First-principles data

Q: What does optB88-vdW//rev-vdW-DF2 give for the reaction AlH(hfac)* → AlH* + hfac* on Al-terminated θ-CuAl2(001) (hfac: hexafluoroacetylacetonate) (remark: this method puts whole depositions too far uphill; the surface itself rearranges)?
A: The reaction energy for separately adsorbed reactants and products is 0.00 eV.

Task: estimate the r2SCAN on r2SCAN+rVV10 geometries result for the reaction Si-O + HF → Si-F + H-O of one molecule with one Si-O bond in Si32P4O74 model of phosphosilicate glass with one phosphorus atom per eight silicon atoms (at one 1.62 Å bond picked as typical, with the attacked Si bonded to 4 O, and the leaving O to 2 Si at an angle of 148° to the bond) (remark: the same calculation in r2SCAN+rVV10 missed its lab check on reaction energies; the glass is a bond-switching model).
Answer: reaction energy ΔE referenced to the isolated molecule and the bare glass, negative if favorable 0.25 eV